Computed values

rhombohedral Y8PtSb3Te4 (R-3m); r2SCAN+rVV10; 4d orbital population per Y atom (occupied states): 2.1; centroid of the occupied Y 4d PDOS (E_F = 0): -2.91 eV; 5d orbital population per Pt atom (occupied states): 8.9; centroid of the occupied Pt 5d PDOS (E_F = 0): -3.62 eV; 5s orbital population per Sb atom (occupied states): 1.5; centroid of the occupied Sb 5s PDOS (E_F = 0): -9.76 eV
triclinic Zn2Mn(AsO4)2 (P-1); HSE; theoretical E_g^dir: 3.07 eV
trigonal TlMgPuBr6 (thallium magnesium plutonium bromide) (P-31c); r2SCAN+U; net magnetic moment μ: 0.56 μB per atom
hexagonal V4AuGaC2 (vanadium gold gallium carbide) (P-6m2); r²SCAN; interband ε_2 at 3 eV: 15; interband ε_2 at 5 eV: 11
orthorhombic Cu-Ni-Sn compound Cu2NiSn (Pmmn), 119Sn Mössbauer spectrum; r²SCAN; Sn Mössbauer shift δ (w.r.t. CaSnO3 or SnO2): 1.45 mm/s; tin quadrupole splitting Δ: -0.34 mm/s; tin electric field gradient (V_zz): 4.05 ×10²¹ V/m²; Sn quadrupolar asymmetry parameter η_Q: 0.02
monoclinic SrGeVO5 (C2/c); r2SCAN+U; electron band mass: 1.80 m_e
orthorhombic Co2MnO6 (cobalt manganese oxide) (Cmce); r2SCAN+U+rVV10; volume per atom: 10.2 Å3/atom
tetragonal Cr-Co-Ir compound CrCoIr6 (P4/mmm); r²SCAN; shear modulus G: 197 GPa; Young's modulus of elasticity: 488 GPa; Poisson's ratio ν: 0.24; mass density: 19.2 g/cm^3; B: 311 GPa; universal elastic anisotropy (A_U): 0.34
monoclinic Fe-Ni-Cu compound Fe2Ni2Cu (C2/m); r²SCAN; bare Drude plasma energy: 6.50 eV; smallest eigenvalue of the unscreened plasma frequency tensor: 6.43 eV; energy of the lowest-lying plasmon: 11.78 eV; negative of the ratio of the real to the imaginary part of the permittivity at 633 nm: 0.25; solar absorptivity of the opaque material: 33 %; light transmittance τ_v of a 10 nm layer: 20 %
hexagonal Dy3Co11B4 (dysprosium cobalt boride) (P6/mmm); r²SCAN; average Bader volume per Dy atom: 14.6 Å³; average Bader volume per Co atom: 12.2 Å³; average Bader volume per B atom: 8.3 Å³
cubic Sc-Rh-Pt-Sn compound ScRhPtSn (F-43m); r²SCAN; ⟨q_Bader⟩(Sc): 1.64 e; ⟨q_Bader⟩(Rh): -0.88 e; ⟨q_Bader⟩(Pt): -1.32 e; ⟨q_Bader⟩(Sn): 0.57 e
trigonal Tl3Fe2Cl9 (thallium iron chloride) (P-3m1); r2SCAN+U+rVV10; electron effective mass m_n* (density of states): 9.4 m_e; CB effective density of states at 300 K: 7.2e+20 cm⁻³; energy separation to the next conduction band of the same spin: 0.03 eV; hole effective mass: 1.5 m_e; hole DOS mass m_dh: 3.1 m_e; 300 K effective density of valence-band states N_V: 1.3e+20 cm⁻³